{"formula": "NbPd5P", "sg": "P4/mmm, tetragonal", "xc": "r2SCAN", "enthalpy of formation [eV/atom]": -0.4}
{"formula": "Hf2GaAl3", "sg": "R-3m", "xc": "r2SCAN", "enthalpy of formation [eV/atom]": -0.5}
{"formula": "Ac2CdOsO8", "sg": "P-1, triclinic", "xc": "r2SCAN", "enthalpy of formation [eV/atom]": -2.2}
{"formula": "RbKMgCl4", "sg": "I4mm, tetragonal", "xc": "r2SCAN+rVV10", "enthalpy of formation [eV/atom]": -2.3}
{"formula": "CaPd4Ag8", "sg": "I4/mmm", "xc": "r2SCAN", "enthalpy of formation [eV/atom]": -0.2}
{"formula": "Na2CaCoCl6", "sg": "R3", "xc": "r2SCAN+U", "enthalpy of formation [eV/atom]": -1.9}
{"formula": "Rb2SrMgH6", "sg": "Fm-3m, cubic", "xc": "r2SCAN", "enthalpy of formation [eV/atom]": -0.4}
{"formula": "BiNiTe", "sg": "P3m1, trigonal", "xc": "r2SCAN+rVV10", "enthalpy of formation [eV/atom]": -0.2}
{"formula": "PBr3", "sg": "Pnma, orthorhombic", "xc": "r2SCAN+rVV10", "enthalpy of formation [eV/atom]": -0.4}
{"formula": "Ca8IrSn2", "sg": "C2/m, monoclinic", "xc": "r2SCAN", "enthalpy of formation [eV/atom]": -0.5}
{"formula": "La2CoS", "sg": "Cmcm, orthorhombic", "xc": "r2SCAN+rVV10", "enthalpy of formation [eV/atom]": -1.2}
{"formula": "Y2RuPt3Ge4", "sg": "P-4m2, tetragonal", "xc": "r2SCAN", "enthalpy of formation [eV/atom]": -0.9}
{"formula": "Ba10CuRu4O20", "sg": "I4/m", "xc": "r2SCAN+U", "enthalpy of formation [eV/atom]": -2.4}
{"formula": "MgZn2-type EuMg2", "xc": "r2SCAN", "enthalpy of formation [eV/atom]": -0.1}
{"formula": "Cd(BF4)2", "sg": "C2/c, monoclinic", "xc": "r2SCAN", "enthalpy of formation [eV/atom]": -2.9}
{"formula": "Ag6PdBr12", "sg": "R-3", "xc": "r2SCAN+rVV10", "enthalpy of formation [eV/atom]": -0.3}